monoclinic IrCuGa3 [#12]
functional: r²SCAN
real part of the dielectric function at 633 nm: 4.1
imaginary dielectric function ε_2(633 nm): 19

Sr3Ni3Cu [Cmcm]
functional: r²SCAN
real part of the dielectric function at 633 nm: -1.1
imaginary dielectric function ε_2(633 nm): 16

tetragonal Sc2CrAlC [#123]
functional: r²SCAN
real part of the dielectric function at 633 nm: 1.1
imaginary dielectric function ε_2(633 nm): 16

tetragonal CaCoZn2Ga [#123]
functional: r²SCAN
real part of the dielectric function at 633 nm: 11
imaginary dielectric function ε_2(633 nm): 23

hexagonal PbTa3S6 [#193]
functional: r²SCAN
real part of the dielectric function at 633 nm: 9.9
imaginary dielectric function ε_2(633 nm): 8.8

rhombohedral Pt2Cu2Ge [#166]
functional: r²SCAN
real part of the dielectric function at 633 nm: -7.3
imaginary dielectric function ε_2(633 nm): 16

SrLa2SnC [P4/mmm]
functional: r²SCAN
real part of the dielectric function at 633 nm: 6.7
imaginary dielectric function ε_2(633 nm): 12

orthorhombic Y2RuIrAl [#44]
functional: r²SCAN
real part of the dielectric function at 633 nm: 1.5
imaginary dielectric function ε_2(633 nm): 16

tetragonal Cu2MgSbSe4 [#121]
functional: r²SCAN+rVV10
real part of the dielectric function at 633 nm: 9.4
imaginary dielectric function ε_2(633 nm): 5.1

tetragonal HfMo2 [#139]
functional: r²SCAN
real part of the dielectric function at 633 nm: 9.0
imaginary dielectric function ε_2(633 nm): 34

tetragonal Ti3Mn2Ga [#123]
functional: r²SCAN
real part of the dielectric function at 633 nm: 23
imaginary dielectric function ε_2(633 nm): 32

trigonal ordered Hf2In0.5Al0.5C [#164]
functional: r²SCAN
real part of the dielectric function at 633 nm: 3.0
imaginary dielectric function ε_2(633 nm): 18

Pd7Cu3 [C2/m]
functional: r²SCAN
real part of the dielectric function at 633 nm: -13
imaginary dielectric function ε_2(633 nm): 18

rhombohedral SrIr12B6 [#166]
functional: r²SCAN
real part of the dielectric function at 633 nm: 2.3
imaginary dielectric function ε_2(633 nm): 27

tetragonal Ti3Pt2Ga [#123]
functional: r²SCAN
real part of the dielectric function at 633 nm: -0.29
imaginary dielectric function ε_2(633 nm): 26

hexagonal YRhAg [#194]
functional: r²SCAN
real part of the dielectric function at 633 nm: 0.81
imaginary dielectric function ε_2(633 nm): 23

Mg2Ag2Au3 [C2/m]
functional: r²SCAN
real part of the dielectric function at 633 nm: -16
imaginary dielectric function ε_2(633 nm): 8.6

Ti2PdCu3Al2 [P-4m2]
functional: r²SCAN
real part of the dielectric function at 633 nm: 2.1
imaginary dielectric function ε_2(633 nm): 13

CaCu2Ge [P63/mmc]
functional: r²SCAN
real part of the dielectric function at 633 nm: -6.0
imaginary dielectric function ε_2(633 nm): 13

SrZn3 [Pmmn]
functional: r²SCAN
real part of the dielectric function at 633 nm: -10
imaginary dielectric function ε_2(633 nm): 12

orthorhombic NbCuGe [#62]
functional: r²SCAN
real part of the dielectric function at 633 nm: 7.2
imaginary dielectric function ε_2(633 nm): 21

tetragonal antiperovskite Cr3AsN
functional: r²SCAN
real part of the dielectric function at 633 nm: 3.5
imaginary dielectric function ε_2(633 nm): 19

Zn13Al16 [I-43m]
functional: r²SCAN
real part of the dielectric function at 633 nm: -54
imaginary dielectric function ε_2(633 nm): 27

tetragonal CaNiRuGe2 [#119]
functional: r²SCAN
real part of the dielectric function at 633 nm: 0.66
imaginary dielectric function ε_2(633 nm): 14